Calculated properties

We ran DFT-r2SCAN on an O atom (bonded to 3 Ga at 1.82 to 2.31 Å) in amorphous indium-gallium oxide (1:2 In:Ga) (sample 3, generated by quenching, no defect introduced) (remark: such values missed their lab check; a learned potential made the glass) and found that its ¹⁷O NMR quadrupolar coupling parameter C_Q is 5.15 MHz and its electric field gradient asymmetry parameter is 0.30. When an O atom (bonded to 2 In and 1 Ga; to 2 In and 2 Ga without the defect; 2.80 Å from the defect) at an O vacancy (charge +2; the missing O was bonded to 3 Ga; nearest metals Ga at 2.2 Å, Ga at 2.5 Å, Ga at 2.6 Å, Ga at 2.8 Å and Ga at 3.1 Å) in amorphous In-Ga oxide (In:Ga = 2:1) is calculated with HSE06 on r2SCAN geometries (remark: such values missed their lab check; a learned potential made the glass; the structure isn't a minimum in HSE06), the ¹⁷O NMR quadrupolar coupling parameter C_Q is 4.09 MHz. When an O atom (bonded to 3 In and 1 Ga at 1.95 to 2.56 Å) in non-crystalline In–Ga–Zn oxide with [In]:[Ga]:[Zn] = 3:2:1 (sample 5, generated by quenching, no defect introduced) is calculated with DFT-r2SCAN (remark: such values missed their lab check; a learned potential made the glass), the ¹⁷O NMR quadrupolar coupling parameter C_Q is -2.04 MHz and the electric field gradient asymmetry parameter is 0.89. We ran LAK on r2SCAN geometries on an O atom (bonded to 3 Ga; 3.40 Å from the defect) at an O vacancy (charge 0; the missing O was bonded to 2 Ga; nearest metals Ga at 1.4 Å, Ga at 1.6 Å, Ga at 2.7 Å, Ga at 3.6 Å and Ga at 3.6 Å) in amorphous Ga2O3 (remark: such values missed their lab check; a learned potential made the glass) and found that its ¹⁷O NMR quadrupolar coupling parameter C_Q is 5.18 MHz. We ran LAK on r2SCAN geometries on an O atom (neighbours Zn at 1.99 Å (which has 4 O), In at 2.08 Å (5 O), In at 2.14 Å (5 O); 2.47 Å from the defect) at an O vacancy holding one H (charge -1; as H on metal; the missing O was bonded to 2 In and 2 Zn; nearest metals In at 1.9 Å, Zn at 2.1 Å, Zn at 2.1 Å, In at 2.2 Å and Zn at 3.5 Å) in amorphous indium-zinc oxide (1:2 In:Zn) (remark: such values missed their lab check; a learned potential made the glass; it may ionize in a larger cell; metals trap two of the electrons, and in HSE06 such forms are almost never as stable as charge +1; the sign means little, as η is near 1) and found that its ¹⁷O NMR quadrupolar coupling parameter C_Q is -5.01 MHz and its electric field gradient asymmetry parameter is 0.91. When an O atom (bonded to 2 Ga and 1 Zn at 1.80 to 1.98 Å) in amorphous Ga-Zn oxide (Ga:Zn = 1:2) (defect-free, quenched sample 3) is calculated with DFT-r2SCAN (remark: such values missed their lab check; a learned potential made the glass), the ¹⁷O NMR quadrupolar coupling parameter C_Q is 4.32 MHz and the electric field gradient asymmetry parameter is 0.87. We ran DFT-r2SCAN on an O atom (of a hydroxyl; neighbours Ga at 1.98 Å (which has 5 O), In at 2.11 Å (4 O); H at 0.984 Å; 0.98 Å from the defect) at interstitial H (charge -1; as a hydroxyl; nearest metals Ga at 2.4 Å, In at 2.6 Å, Ga at 2.6 Å, Ga at 2.9 Å and In at 3.2 Å) in amorphous indium-gallium oxide (1:5 In:Ga) (remark: such values missed their lab check; a learned potential made the glass; metals trap two of the electrons, and in HSE06 such forms are almost never as stable as charge +1; includes a lasting rearrangement of the glass; the sign means little, as η is near 1) and found that its ¹⁷O NMR quadrupolar coupling parameter C_Q is -5.31 MHz and its electric field gradient asymmetry parameter is 0.96. When an O atom (bonded to 2 In and 2 Zn at 1.93 to 2.26 Å) in non-crystalline In–Ga–Zn oxide with [In]:[Ga]:[Zn] = 5:1:3 (sample 5, generated by quenching, no defect introduced) is calculated with HSE06 on r2SCAN geometries (remark: such values missed their lab check; a learned potential made the glass), the ¹⁷O NMR quadrupolar coupling parameter C_Q is 2.76 MHz. When an O atom (bonded to 2 In and 2 Zn; 2.88 Å from the defect) at an O vacancy (charge 0; the missing O was bonded to 3 In; nearest metals In at 1.9 Å, In at 2.0 Å, In at 2.5 Å, Zn at 3.0 Å and Zn at 3.1 Å) in amorphous indium-zinc oxide (2:1 In:Zn) is calculated with DFT-r2SCAN (remark: such values missed their lab check; a learned potential made the glass), the ¹⁷O NMR quadrupolar coupling parameter C_Q is 2.95 MHz and the electric field gradient asymmetry parameter is 0.70. When an O atom (bonded to 3 Ga at 1.86 to 1.99 Å) in amorphous gallium-zinc oxide (1:1 Ga:Zn) (sample 6, generated by quenching, no defect introduced) is calculated with HSE06 on r2SCAN geometries (remark: such values missed their lab check; a learned potential made the glass), the ¹⁷O NMR quadrupolar coupling parameter C_Q is 5.84 MHz. We ran DFT-r2SCAN on an O atom (bonded to 1 In and 3 Zn at 1.97 to 2.23 Å) in amorphous In-Zn oxide (In:Zn = 1:1) (defect-free, quenched sample 5) (remark: such values missed their lab check; a learned potential made the glass) and found that its ¹⁷O NMR quadrupolar coupling parameter C_Q is -1.77 MHz and its electric field gradient asymmetry parameter is 0.48. When an O atom (bonded to 4 In at 2.08 to 2.21 Å) in amorphous indium-zinc oxide (5:1 In:Zn) (sample 7, generated by quenching, no defect introduced) is calculated with DFT-r2SCAN (remark: such values missed their lab check; a learned potential made the glass), the ¹⁷O NMR quadrupolar coupling parameter C_Q is -1.54 MHz and the electric field gradient asymmetry parameter is 0.19. We ran DFT-r2SCAN on an O atom (bonded to 1 In, 1 Ga and 1 Zn; 3.35 Å from the defect) at interstitial H (charge +1; as a hydroxyl; nearest metals Ga at 2.4 Å, Ga at 2.6 Å, Ga at 2.8 Å, In at 3.1 Å and Zn at 3.1 Å) in non-crystalline In–Ga–Zn oxide with [In]:[Ga]:[Zn] = 2:1:1 (remark: such values missed their lab check; a learned potential made the glass) and found that its ¹⁷O NMR quadrupolar coupling parameter C_Q is 4.21 MHz and its electric field gradient asymmetry parameter is 0.73. We ran HSE06 on r2SCAN geometries on an O atom (bonded to 3 Ga; 3.63 Å from the defect) at interstitial H (charge +1; as a hydroxyl; nearest metals Ga at 2.3 Å, Ga at 2.4 Å, Ga at 2.7 Å, Ga at 2.9 Å and Ga at 3.1 Å) in amorphous gallium-zinc oxide (5:1 Ga:Zn) (remark: such values missed their lab check; a learned potential made the glass) and found that its ¹⁷O NMR quadrupolar coupling parameter C_Q is 4.87 MHz. When an O atom (bonded to 1 In, 1 Ga and 1 Zn; 3.74 Å from the defect) at an O vacancy (charge +2; the missing O was bonded to 2 Ga and 1 Zn; nearest metals Zn at 2.6 Å, Ga at 2.9 Å, Ga at 3.0 Å, Zn at 3.1 Å and Zn at 3.2 Å) in non-crystalline In–Ga–Zn oxide with [In]:[Ga]:[Zn] = 1:1:2 is calculated with LAK on r2SCAN geometries (remark: such values missed their lab check; a learned potential made the glass; includes a lasting rearrangement of the glass), the ¹⁷O NMR quadrupolar coupling parameter C_Q is 3.86 MHz. When an O atom (bonded to 2 In and 1 Ga; 3.59 Å from the defect) at interstitial H (charge +1; as a hydroxyl; nearest metals Ga at 2.4 Å, Ga at 2.5 Å, Ga at 2.5 Å, Ga at 2.6 Å and In at 3.2 Å) in amorphous indium-gallium oxide (1:1 In:Ga) is calculated with DFT-r2SCAN (remark: such values missed their lab check; a learned potential made the glass), the ¹⁷O NMR quadrupolar coupling parameter C_Q is 3.51 MHz and the electric field gradient asymmetry parameter is 0.24. We ran LAK on r2SCAN geometries on an O atom (bonded to 1 In and 2 Ga; 2.88 Å from the defect) at an O vacancy holding two H (charge 0; as two H on metals; the missing O was bonded to 2 In and 2 Ga; nearest metals Ga at 1.8 Å, In at 2.3 Å, Ga at 2.5 Å, In at 2.6 Å and Ga at 3.5 Å) in amorphous indium-gallium oxide (3:1 In:Ga) (remark: such values missed their lab check; a learned potential made the glass) and found that its ¹⁷O NMR quadrupolar coupling parameter C_Q is 3.41 MHz. When an O atom (bonded to 1 In and 2 Ga at 1.86 to 2.24 Å) in amorphous In-Ga-Zn oxide (In:Ga:Zn = 2:3:1) (defect-free, quenched sample 6) is calculated with HSE06 on r2SCAN geometries (remark: such values missed their lab check; a learned potential made the glass; the sign means little, as η is near 1), the ¹⁷O NMR quadrupolar coupling parameter C_Q is 6.55 MHz. We ran DFT-r2SCAN on an O atom (bonded to 2 In and 1 Ga; to 3 In and 1 Ga without the defect; 3.48 Å from the defect) at an O vacancy (charge 0; the missing O was bonded to 4 In; nearest metals In at 2.0 Å, In at 2.1 Å, In at 2.5 Å, In at 2.7 Å and Ga at 3.4 Å) in amorphous In-Ga-Zn oxide (In:Ga:Zn = 4:1:1) (remark: such values missed their lab check; a learned potential made the glass; the sign means little, as η is near 1) and found that its ¹⁷O NMR quadrupolar coupling parameter C_Q is 3.48 MHz and its electric field gradient asymmetry parameter is 0.95. When an O atom (bonded to 4 In; 3.32 Å from the defect) at an O vacancy with one H 4.0 Å away (charge -1; as H on metal; the missing O was bonded to 2 In and 2 Zn; the metals nearest to the vacant site are Ga at 1.6 Å, In at 1.6 Å, Zn at 2.1 Å, Ga at 3.2 Å and Zn at 3.4 Å) in amorphous In-Ga-Zn oxide (In:Ga:Zn = 3:1:1) is calculated with HSE06 on r2SCAN geometries (remark: such values missed their lab check; a learned potential made the glass; it may ionize in a larger cell; metals trap two of the electrons, and in HSE06 such forms are almost never as stable as charge +1), the ¹⁷O NMR quadrupolar coupling parameter C_Q is -2.26 MHz. When an O atom (bonded to 2 In and 1 Ga; to 3 In and 1 Ga without the defect; 3.09 Å from the defect) at an O vacancy with one H 3.9 Å away (charge -1; as H on metal; the missing O was bonded to 1 In and 2 Ga; the metals nearest to the vacant site are In at 1.4 Å, Ga at 1.7 Å, Zn at 2.2 Å, Ga at 2.8 Å and Zn at 3.6 Å) in non-crystalline In–Ga–Zn oxide with [In]:[Ga]:[Zn] = 1:2:1 is calculated with LAK on r2SCAN geometries (remark: such values missed their lab check; a learned potential made the glass; metals trap two of the electrons, and in HSE06 such forms are almost never as stable as charge +1), the ¹⁷O NMR quadrupolar coupling parameter C_Q is 3.27 MHz. When an O atom (bonded to 2 In and 2 Zn; 3.70 Å from the defect) at an O vacancy (charge +2; the missing O was bonded to 4 Zn; nearest metals Zn at 1.9 Å, Zn at 1.9 Å, Zn at 2.1 Å, Zn at 2.3 Å and Zn at 3.4 Å) in amorphous indium-zinc oxide (1:5 In:Zn) is calculated with DFT-r2SCAN (remark: such values missed their lab check; a learned potential made the glass; includes a lasting rearrangement of the glass), the ¹⁷O NMR quadrupolar coupling parameter C_Q is -2.46 MHz and the electric field gradient asymmetry parameter is 0.55. We ran LAK on r2SCAN geometries on an O atom (bonded to 2 In, 1 Ga and 1 Zn; to 3 In and 1 Ga without the defect; 2.18 Å from the defect) at an O vacancy (charge 0; the missing O was bonded to 2 Ga and 1 Zn; nearest metals Ga at 1.5 Å, Ga at 1.7 Å, Zn at 2.1 Å, Ga at 3.2 Å and In at 3.5 Å) in non-crystalline In–Ga–Zn oxide with [In]:[Ga]:[Zn] = 10:1:1 (remark: such values missed their lab check; a learned potential made the glass; it may ionize in a larger cell) and found that its ¹⁷O NMR quadrupolar coupling parameter C_Q is 2.64 MHz. When an O atom (bonded to 4 Zn at 1.93 to 2.10 Å) in amorphous In-Ga-Zn oxide (In:Ga:Zn = 1:1:4) (defect-free, quenched sample 5) is calculated with HSE06 on r2SCAN geometries (remark: such values missed their lab check; a learned potential made the glass), the ¹⁷O NMR quadrupolar coupling parameter C_Q is 2.68 MHz. When an O atom (bonded to 4 Zn at 1.92 to 2.08 Å) in amorphous gallium-zinc oxide (1:5 Ga:Zn) (sample 5, generated by quenching, no defect introduced) is calculated with DFT-r2SCAN (remark: such values missed their lab check; a learned potential made the glass), the ¹⁷O NMR quadrupolar coupling parameter C_Q is 2.31 MHz and the electric field gradient asymmetry parameter is 0.42. We ran LAK on r2SCAN geometries on an O atom (bonded to 4 In; 3.45 Å from the defect) at interstitial H (charge -1; as a hydroxyl; nearest metals In at 2.6 Å, In at 2.7 Å, In at 2.7 Å, In at 2.7 Å and In at 2.9 Å) in non-crystalline In2O3 (remark: such values missed their lab check; a learned potential made the glass; it may ionize in a larger cell; metals trap two of the electrons, and in HSE06 such forms are almost never as stable as charge +1) and found that its ¹⁷O NMR quadrupolar coupling parameter C_Q is -1.01 MHz. When an O atom (bonded to 1 In and 3 Zn; 3.58 Å from the defect) at an O vacancy holding two H (charge 0; as two H on metals; the missing O was bonded to 3 In and 1 Zn; nearest metals In at 1.7 Å, Zn at 2.3 Å, In at 2.4 Å, In at 2.7 Å and In at 3.6 Å) in amorphous indium-zinc oxide (1:3 In:Zn) is calculated with DFT-r2SCAN (remark: such values missed their lab check; a learned potential made the glass), the ¹⁷O NMR quadrupolar coupling parameter C_Q is 4.01 MHz and the electric field gradient asymmetry parameter is 0.57. We ran HSE06 on r2SCAN geometries on an O atom (bonded to 1 Ga and 2 Zn; 2.76 Å from the defect) at two interstitial H from a split H2 (charge 0; as one H on metal and a hydroxyl; the metals nearest to either H are Zn at 1.7 Å, Zn at 1.7 Å, Zn at 2.3 Å, Ga at 2.4 Å and Ga at 2.6 Å) in amorphous InGaZnO4 of low density (5.53 g/cm³) (remark: such values missed their lab check; a learned potential made the glass) and found that its ¹⁷O NMR quadrupolar coupling parameter C_Q is 4.88 MHz. We ran DFT-r2SCAN on an O atom (bonded to 2 In and 2 Zn at 1.97 to 2.19 Å) in non-crystalline In–Ga–Zn oxide with [In]:[Ga]:[Zn] = 2:1:3 (sample 7, generated by quenching, no defect introduced) (remark: such values missed their lab check; a learned potential made the glass) and found that its ¹⁷O NMR quadrupolar coupling parameter C_Q is -2.65 MHz and its electric field gradient asymmetry parameter is 0.66. When an O atom (bonded to 2 In, 1 Ga and 1 Zn; 3.69 Å from the defect) at interstitial H (charge +1; as a hydroxyl; nearest metals Zn at 2.5 Å, Zn at 2.6 Å, In at 2.8 Å, In at 2.8 Å and In at 3.2 Å) in non-crystalline In–Ga–Zn oxide with [In]:[Ga]:[Zn] = 2:1:2 is calculated with DFT-r2SCAN (remark: such values missed their lab check; a learned potential made the glass; includes a lasting rearrangement of the glass; the sign means little, as η is near 1), the ¹⁷O NMR quadrupolar coupling parameter C_Q is 2.12 MHz and the electric field gradient asymmetry parameter is 0.92. We ran HSE06 on r2SCAN geometries on an O atom (bonded to 2 Ga and 1 Zn at 1.84 to 2.07 Å) (the higher in coupling of 2 such) in amorphous gallium-zinc oxide (2:1 Ga:Zn) (sample 5, generated by quenching, no defect introduced) (remark: such values missed their lab check; a learned potential made the glass) and found that its ¹⁷O NMR quadrupolar coupling parameter C_Q is 5.65 MHz. We ran HSE06 on r2SCAN geometries on an O atom (bonded to 1 In, 1 Ga and 1 Zn; 2.95 Å from the defect) at interstitial H (charge -1; as H on metal; nearest metals In at 1.9 Å, In at 2.1 Å, Ga at 2.8 Å, In at 3.0 Å and Ga at 3.0 Å) in non-crystalline In–Ga–Zn oxide with [In]:[Ga]:[Zn] = 1:4:1 (remark: such values missed their lab check; a learned potential made the glass; usually not the lowest form at this charge) and found that its ¹⁷O NMR quadrupolar coupling parameter C_Q is 5.87 MHz.